DFT results

## wurtzite AlN in P6₃mc, Y–N defect pair (Y_Al–Nᵢ), charge +1, spin 1, about C1 symmetry, nucleus: N with 4 Al at 1.85 to 1.91 Å, 3.61 Å from the atom with the most spin
DFT-HSE06 results
principal ¹⁴N hyperfine value (smallest in size): 2.02 MHz
principal ¹⁴N hyperfine value (middle in size): 2.23 MHz
principal ¹⁴N hyperfine value (largest in size): 4.77 MHz
core-polarization part of the isotropic ¹⁴N hyperfine coupling: -0.82 MHz

## BN in F-43m, Mn on B's site, charge +2, spin 1, about Td symmetry, nucleus: N with 3 B at 1.58 Å and 1 Mn at 1.73 Å, 1.73 Å from the atom with the most spin, mean of 4 alike
DFT-HSE06 results
principal ¹⁴N hyperfine value (smallest in size): -1.04 MHz
principal ¹⁴N hyperfine value (middle in size): -1.04 MHz
principal ¹⁴N hyperfine value (largest in size): -9.01 MHz
core-polarization part of the isotropic ¹⁴N hyperfine coupling: 2.44 MHz